DFT results

Formula, Symmetry, Case, Functional, Remark, Result, lab value
Dy5Tc(BO3)6, "P-1, no. 2", -, r2SCAN, 4f moments left out; the magnetic order is undecided, net spin moment 0.1 μB per atom, -
(102)-oriented Lu2RuAl surface, "P4/mmm, no. 123", -, r2SCAN, -, workfunction 3.5 eV, -
scheelite-type YVO4, I41/a, -, HSE06, -, computed band-gap energy 4.5 eV, YVO4 (I41/amd): band gap 3.8 eV
Ni2InSb, P-6m2, -, r2SCAN+rVV10, -, enthalpy of formation -0.2 eV/atom, -
Bi2CoIrSe2, "P212121, no. 19", -, r2SCAN+rVV10, -, shear modulus μ 70 GPa; Young's modulus 174 GPa, -
La2Tl, "Pnma, no. 62", -, r2SCAN, -, V/N 33 Å³ per atom, -
luzonite-type In0.75Ga0.25As, "P-43m, no. 215", -, DD-r2SCANH with spin-orbit coupling, -, offset of the lowest direct gap above the band gap computed with DD-r²SCANH 0.00 eV, -
K3BaTa2W2O12, "Pn-3m, no. 224", -, r2SCAN, -, shear modulus μ 128 GPa; Young's modulus 320 GPa, -
NaCuCdGeS4, "I-4, no. 82", -, HSE06+D3, -, V/N 21 Å³ per atom, -
Sr6Mg2Sb2Te5, R-3m, (10-17) surface, r2SCAN+rVV10, -, ionization potential 4.0 eV, -
MnGa14SnAs16, "I-42m, no. 121", -, r2SCAN, -, enthalpy of formation -0.4 eV/atom, -
Lu6WO12, "R-3, no. 148", -, r2SCAN, -, V/N 13 Å³ per atom, -
(110)-oriented Cs3TiS3 surface, "Cmce, no. 64", -, r2SCAN, -, surface energy σ 0.3 J/m2, -
(001)-oriented ScW2B4 surface, "Immm, no. 71", -, r2SCAN, -, surface energy σ 3.3 J/m2, -
(21-31)-oriented HfCo3B2 surface, "P6/mmm, no. 191", no spin, r2SCAN, -, surface energy σ 3.0 J/m2, -
(001)-oriented ScPt5Ga2 surface, "I4/mmm, no. 139", sites: 2, "RPA, on RPBE's structures", -, RPA adsorption energy of CO -0.06 eV, -